Computed values

At the PBE level, Hf$_{2}$RuPd (No. 225) shows a ρ of 13.16 g/cm^3, an E$_{compound}$ − E$_{competing}$ phases of 69 meV atom⁻¹, an E$_{coh}$ of 6.47 eV/atom and a density of states at the Fermi level of 0.76 per eV per atom.
According to r2SCAN, MgTa$_{2}$C$_{3}$ (No. 71) has a ρ of 10.43 g/cm^3, an E$_{coh}$ of 7.10 eV/atom and a density of states at the Fermi level of 0.134 per eV per atom.
According to r2SCAN, LiGeCl$_{3}$ (No. 148) has a ρ of 2.51 g/cm^3, an E$_{compound}$ − E$_{competing}$ phases of 50 meV atom⁻¹ and an E$_{coh}$ of 3.18 eV/atom.
At the r2SCAN+rVV10 level, Na$_{2}$RuONBr$_{5}$ (No. 62) shows a ρ of 3.68 g/cm^3, an E$_{compound}$ − E$_{competing}$ phases of 74 meV atom⁻¹ and an E$_{coh}$ of 3.34 eV/atom.
At the r2SCAN+rVV10 level, ZrGeTe$_{3}$Se (No. 62) shows a ρ of 5.68 g/cm^3 and an E$_{coh}$ of 4.04 eV/atom.
When LaP (Fm-3m) is measured, the density is 5.22 g/cm³ and the cohesive energy is 1050 kJ/mol (heats of formation). At the r2SCAN level, rock-salt LaP (Fm-3m) shows a ρ of 5.04 g/cm^3 and an E$_{coh}$ of 5.48 eV/atom.
At the r2SCAN+rVV10 level, LiAlCl$_{4}$ (No. 82) shows a ρ of 1.95 g/cm^3 and an E$_{compound}$ − E$_{competing}$ phases of 5 meV atom⁻¹.
According to r2SCAN, CsSnF$_{3}$ (No. 62) has a ρ of 4.58 g/cm^3, an E$_{compound}$ − E$_{competing}$ phases of 10 meV atom⁻¹ and an E$_{coh}$ of 4.02 eV/atom.
At the r2SCAN+rVV10 level, Cu$_{4}$HgTe$_{4}$ (No. 71) shows a ρ of 7.56 g/cm^3, an E$_{compound}$ − E$_{competing}$ phases of 48 meV atom⁻¹, an E$_{coh}$ of 3.07 eV/atom and a density of states at the Fermi level of 0.32 per eV per atom.
According to r2SCAN+rVV10, ReSeS (No. 216) has a ρ of 8.80 g/cm^3, an E$_{compound}$ − E$_{competing}$ phases of -6 meV atom⁻¹ and an E$_{coh}$ of 5.17 eV/atom.
In experiments on SrSi2 (cubic, P4332), the density is 3.35 g/cm³. At the PBE level, SrSi2 (P6/mmm) shows a ρ of 3.46 g/cm^3, an E$_{compound}$ − E$_{competing}$ phases of 51 meV atom⁻¹, an E$_{coh}$ of 3.89 eV/atom and a density of states at the Fermi level of 0.64 per eV per atom.
According to r2SCAN+rVV10, CaAl2S4 (I-4) has a ρ of 2.35 g/cm^3, an E$_{compound}$ − E$_{competing}$ phases of 54 meV atom⁻¹ and an E$_{coh}$ of 4.73 eV/atom.
According to PBE, KCuP (No. 187) has a ρ of 3.19 g/cm^3, an E$_{compound}$ − E$_{competing}$ phases of 89 meV atom⁻¹, an E$_{coh}$ of 2.88 eV/atom and a density of states at the Fermi level of 0.69 per eV per atom.
At the PBEsol level, Th$_{3}$Mg$_{2}$C (No. 213) shows a ρ of 8.70 g/cm^3 and a density of states at the Fermi level of 0.88 per eV per atom.
In experiments on Zr2AlC (P63/mmc), the density is 5.3 g/cm³ (theoretical density from lattice parameters). At the PBEsol level, 211 MAX phase Zr$_{2}$AlC shows a ρ of 5.41 g/cm^3 and a density of states at the Fermi level of 0.31 per eV per atom.
At the r2SCAN+rVV10 level, Na$_{2}$MgSnS$_{4}$ (No. 10) shows a ρ of 3.30 g/cm^3, an E$_{compound}$ − E$_{competing}$ phases of 3 meV atom⁻¹ and an E$_{coh}$ of 3.69 eV/atom.
According to r2SCAN, FeRh$_{2}$Zn (No. 225) has a ρ of 10.24 g/cm^3, an E$_{compound}$ − E$_{competing}$ phases of -27 meV atom⁻¹, an E$_{coh}$ of 4.65 eV/atom and a density of states at the Fermi level of 0.37 per eV per atom.
At the r2SCAN+D4 level, ScGaCl$_{4}$ (No. 13) shows a ρ of 2.64 g/cm^3.
According to r2SCAN+rVV10, Ti(SeO3)(SeO4) (P3) has a ρ of 3.70 g/cm^3, an E$_{compound}$ − E$_{competing}$ phases of 21 meV atom⁻¹ and an E$_{coh}$ of 4.52 eV/atom.
At the r2SCAN+rVV10 level, Be(N3)Cl (P2/c) shows a ρ of 1.99 g/cm^3 and an E$_{coh}$ of 4.37 eV/atom.
At the r2SCAN level, IrCuSnSb (No. 156) shows a ρ of 10.64 g/cm^3, an E$_{coh}$ of 4.36 eV/atom and a density of states at the Fermi level of 0.393 per eV per atom.
According to r2SCAN+rVV10, AuGaSn (No. 198) has a ρ of 9.57 g/cm^3, an E$_{compound}$ − E$_{competing}$ phases of 104 meV atom⁻¹, an E$_{coh}$ of 3.49 eV/atom and a density of states at the Fermi level of 0.47 per eV per atom.
At the r2SCAN+rVV10 level, MoReO$_{4}$F$_{2}$ (No. 123) shows a ρ of 5.65 g/cm^3, an E$_{compound}$ − E$_{competing}$ phases of 115 meV atom⁻¹, an E$_{coh}$ of 5.45 eV/atom and a density of states at the Fermi level of 0.28 per eV per atom.
According to r2SCAN, CaPtN (No. 131) has a ρ of 8.21 g/cm^3, an E$_{compound}$ − E$_{competing}$ phases of -7 meV atom⁻¹, an E$_{coh}$ of 5.03 eV/atom and a density of states at the Fermi level of 0.29 per eV per atom.
At the r2SCAN+rVV10 level, Mg$_{4}$As$_{2}$Se (No. 166) shows a ρ of 3.69 g/cm^3, an E$_{compound}$ − E$_{competing}$ phases of 51 meV atom⁻¹ and an E$_{coh}$ of 3.23 eV/atom.
According to PBEsol, Zr$_{2}$Ta$_{5}$In (No. 123) has a ρ of 13.00 g/cm^3 and a density of states at the Fermi level of 1.21 per eV per atom.
At the r2SCAN level, RuZn3 (Pm-3m) shows a ρ of 9.24 g/cm^3, an E$_{coh}$ of 2.85 eV/atom and a density of states at the Fermi level of 0.33 per eV per atom.
According to r2SCAN, LiIr$_{2}$Sb (No. 139) has a ρ of 14.53 g/cm^3, an E$_{coh}$ of 4.84 eV/atom and a density of states at the Fermi level of 0.30 per eV per atom.
At the r2SCAN+U level, SrNiO$_{2}$ (No. 63) shows a ρ of 5.36 g/cm^3 and an E$_{compound}$ − E$_{competing}$ phases of 128 meV atom⁻¹.
According to r2SCAN+rVV10, W$_{2}$O$_{3}$Br$_{4}$ (No. 12) has a ρ of 6.19 g/cm^3, an E$_{coh}$ of 4.84 eV/atom and a density of states at the Fermi level of 0.231 per eV per atom.
At the r2SCAN level, Sc$_{6}$IrTe$_{2}$ (No. 189) shows a ρ of 5.98 g/cm^3, an E$_{compound}$ − E$_{competing}$ phases of 8 meV atom⁻¹, an E$_{coh}$ of 4.89 eV/atom and a density of states at the Fermi level of 0.93 per eV per atom.
At the r2SCAN level, LiHSe (No. 40) shows a ρ of 2.62 g/cm^3, an E$_{compound}$ − E$_{competing}$ phases of -16 meV atom⁻¹ and an E$_{coh}$ of 2.89 eV/atom.